At the HSE06 level, InBi in P4/nmm shows a density of states within about 0.4 eV of the Fermi level of 0.280 states/eV per atom.

According to HSE12s, a vanadium dopant on a niobium site in Nb₂MoNi in P4/mmm, No. 123 (on 1 of 16 sublattice sites) has a density of states within about 0.4 eV of the Fermi level of 0.595 states/eV per atom.

According to LDA, a bismuth dopant on an antimony site in Y₂Sb in I4/mmm, No. 139 (on 1 of 10 sublattice sites) has a density of states within about 0.4 eV of the Fermi level of 1.099 states/eV per atom.

At the PBEsol level, a lutetium dopant on a calcium site in CaTi₂O₄ in Cmcm, No. 63 (on 1 of 6 sublattice sites) shows a density of states within about 0.4 eV of the Fermi level of 0.429 states/eV per atom.

According to PBEsol, a gallium dopant on a zinc site in Sr₂ZnIn₂ in C2/m, No. 12 (on 1 of 6 sublattice sites) has a density of states within about 0.4 eV of the Fermi level of 0.641 states/eV per atom.

At the LDA level, Mg substituting for Cu in B2 PdCu in Pm-3m (1 in 16) (remark: doubtful) shows a density of states within about 0.4 eV of the Fermi level of 0.880 states/eV per atom.

According to r2SCAN+SOC, Sr₄PSe₂ in Cmcm, No. 63 has a density of states within about 0.4 eV of the Fermi level of 0.416 states/eV per atom.

According to PBEsol, a vanadium dopant on a molybdenum site (6-fold site) in ordered W₀.₅Mo₄.₅Ge₃ in C2, No. 5 (on 1 of 18 sublattice sites) has a density of states within about 0.4 eV of the Fermi level of 0.661 states/eV per atom.